First-principles data

[HSE06@PBE] scheelite-type sodium rhenate(VII), +3.6% equibiaxial strain in (001), other strain components zero: calculated smallest direct gap = 5.345 eV
[HSE06 hybrid DFT] tetragonal barium dioxide: calculated smallest direct gap = 3.754 eV
[r2SCAN meta-GGA] MgZrS₃ (P1, No. 1): calculated smallest direct gap = 0.749 eV
[WC] CsNaPb₂Br₆ (P4/mmm, No. 123), in the CsNaPb₂I₆ lattice: calculated smallest direct gap = 2.009 eV
[PBE0] HgZnTe2 (P3m1), +1.5% uniaxial strain along [0001]: calculated smallest direct gap = 1.388 eV
[RPBE] α-lithium aluminium oxide: calculated smallest direct gap = 6.072 eV
[r2SCAN meta-GGA] KBSi₂O₆ (P2₁2₁2₁, No. 19), P = 1.5 GPa: calculated smallest direct gap = 6.374 eV
[GGA-PBE] ordered Sn₀.₇₅Ge₀.₂₅O₂ (C2/m, No. 12), uniaxially strained by -0.8% along [010]: calculated smallest direct gap = 0.791 eV
[PBE0@PBE] ordered Ge₀.₅Si₀.₅O₂ (Cmmm, No. 65), uniaxially strained by -1.2% along [001]: calculated smallest direct gap = 6.025 eV
[GGA-PBEsol] rock-salt magnesium monosulfide (Fm3̄m, No. 225), uniaxially strained by -0.5% along [001]: calculated smallest direct gap = 3.720 eV
[GGA-PBEsol] Zn₂PBr, sheet, -1.5% uniaxial strain along the shortest lattice vector (remark: doubtful: the gap is so narrow that the bands may be crossed or inverted): calculated smallest direct gap = 0.145 eV
[HSEsol] TaVO₅ (C2/m, No. 12): calculated smallest direct gap = 2.858 eV